According to DFT-PBEsol, a neutral O vacancy defect (Vac_O) (site 3 of 5) in K2TaNbO6 [Pm, monoclinic] (30-atom host supercell, chemical potentials taken from the elemental phases) (remark: doubtful) has a defect formation energy of 5.3 eV.

According to RPBE, MnFeTe2 [P-3m1, trigonal] has a largest atomic spin magnetic moment of 3.704 μ_B.